First-principles data

Within r2SCAN+U, Cd4CoI10 [I-4] is found to have a calculated Eg of 2.73 eV.
iron chromium fluoride (FeCrF6) [R-3, #148] was studied in DFT-HSE06, where its calculated Eg equals 3.90 eV.